| Crystal | Symmetry | Method | E_form [eV per atom] |
|---|---|---|---|
| K4CdZnGe2 | C2/m | r2SCAN | -0.21 |
| RbSnSeS2 | P-1 | r2SCAN+rVV10 | -0.83 |
| Ti13Sn3 | #6 | r2SCAN | -0.23 |
| AuNpCl6 | #2 | r2SCAN+rVV10 | -1.45 |
| Sr2MgCu2 | #127 | r2SCAN | -0.01 |
| Sr2PdCu3Sn4 | #115 | r2SCAN | -0.44 |
| CoNi8Cu2 | C2/m | r2SCAN | 0.03 |
| Fe2Pd5Zn | Pbam | r2SCAN | -0.27 |
| C13H12N4O3S | #11 | r2SCAN+rVV10 | -0.20 |
| BaAuSn2 | Cmcm | r2SCAN | -0.59 |
| Na2SrSn3O8 | #160 | r2SCAN | -2.03 |
| BaAgGa | #12 | r2SCAN | -0.37 |